First-principles data

## *AlF3 → *AlF2 + *F over Mo(321)
harmonic transition-state theory on RPBE//rev-vdW-DF2 results
lg(k_fwd/s⁻¹) at 200 °C: 10.4
lg(k_fwd/s⁻¹) at 300 °C: 10.9
lg(k_fwd/s⁻¹) at 400 °C: 11.2
log10 of the backward rate constant in site⁻¹ s⁻¹ at 300 °C and unit coverages: 8.3
log₁₀ of the surface reaction probability per collision from the gas phase at 300 °C: 0.0

## step with initial state cyclo[C(CH2CH3)(O)CCCHCH]* and final state CH3CH2C(C)(O)CHCHC* on Rh (211)
harmonic transition-state theory on r²SCAN+rVV10//rev-vdW-DF2 results
remark: the same calculation in rev-vdW-DF2 missed its lab check on barriers; the slab's lower magnetic state isn't used
lg(k_fwd/s⁻¹) at 200 °C: 8.3
lg(k_fwd/s⁻¹) at 300 °C: 9.1
lg(k_fwd/s⁻¹) at 400 °C: 9.7
base-10 logarithm of the reverse reaction rate constant in s⁻¹ at 300 °C: 2.9

## surface reaction H2* + I* → HI* + H* on the N/Ti-terminated TiN(100) surface
harmonic transition-state theory on RPBE//rev-vdW-DF2 results
remark: no saddle, and the path may rise further
log₁₀(k_1/s⁻¹), forward step, per site with θ = 1 for each adsorbed reactant, T = 200 °C: -6.6
log₁₀(k_1/s⁻¹), forward step, per site with θ = 1 for each adsorbed reactant, T = 300 °C: -3.3
log₁₀(k_1/s⁻¹), forward step, per site with θ = 1 for each adsorbed reactant, T = 400 °C: -1.0
log10 of the backward rate constant in site⁻¹ s⁻¹ at 300 °C and unit coverages: 12.7

## decomposition of SiHI* into SiH* and I* over Ni/Si-terminated NiSi(010) (lattice constants ordered b < a < c)
harmonic transition-state theory on optB88-vdW//rev-vdW-DF2 results
remark: the same calculation in rev-vdW-DF2 missed its lab check on barriers
lg(k_fwd/s⁻¹) at 200 °C: 10.8
lg(k_fwd/s⁻¹) at 300 °C: 11.2
lg(k_fwd/s⁻¹) at 400 °C: 11.4
log10 of the backward rate constant in site⁻¹ s⁻¹ at 300 °C and unit coverages: 8.5